{"formula": "HfZr2MoSi4", "sg": "Pmmm", "case": "at 10 GPa", "xc": "GGA-PBEsol", "unit-cell edge length a [angstrom]": 3.689, "b-axis length [angstrom]": 4.463, "lattice parameter c [angstrom]": 7.514, "volumetric mass density [g cm⁻³]": 7.640, "mean nearest-neighbor separation [angstrom]": 2.618, "average distance from the Zr site to its 12 nearest neighbors [angstrom]": 2.815}